DFT results

We ran r²SCAN+rVV10 with HSE06 band edges on Fm-3m KH(100) on P4mm PbTiO3(100) and found that its valence band offset Ev(KH) − Ev(PbTiO3) is -0.411 eV and its conduction band offset Ec(KH) − Ec(PbTiO3) is 1.24 eV. We ran r²SCAN+rVV10 with HSE06 band edges on a film of LaZn(110) (Pm-3m) on boron phosphide (110) (F-43m) (remark: this method failed a lab check: a barrier's change between two metals on one substrate) and found that its ΦBn is 1.38 eV and its ΦBp is 0.570 eV. When P6/mmm HfB2(11-20) on Ibam Ba2ZnBi2(110) is calculated with r²SCAN+rVV10, the smallest cross-interface atomic separation is 2.54 angstrom and the interface dipole is 2.25 eV. We ran r²SCAN+rVV10 with HSE06 band edges on a film of platinum(100) (Fm-3m) on sodium bromide (100) (Fm-3m) (remark: this method failed a lab check: a barrier's change between two metals on one substrate) and found that its ΦBn is 2.14 eV and its ΦBp is 3.19 eV. We ran r2SCAN meta-GGA on CsZr2N3 (space group P-3m1) and found that its negative of the reaction energy with solid Cu is 0.00 eV per Cu atom and its first-stage gravimetric Cu uptake capacity is 0.0 %. We ran r²SCAN+rVV10 on titanium(0001) (P6_3/mmc) on InGaSb2(100) (P-4m2) [zincblende (110)] and found that its smallest cross-interface atomic separation is 2.60 angstrom and its interface dipole is 0.281 eV. We ran r²SCAN+rVV10 on tin dioxide (100) (P4_2/mnm) on Ga2AsP(100) (P-4m2) [zincblende (110)], coincidence cell 2 and found that its work of separation (WoS) is 1.06 J/m2, its smallest cross-interface atomic separation is 1.68 angstrom and its interface dipole is 0.519 eV. We ran a dielectric-dependent hybrid + SOC on the yttrium indium oxide/KTa0.5Nb0.5O3 heterojunction on a (001) YInO3 substrate (remark: this method failed a lab check: barrier for electrons) and found that its conduction band offset Ec(KTa0.5Nb0.5O3) − Ec(YInO3) is -1.57 eV.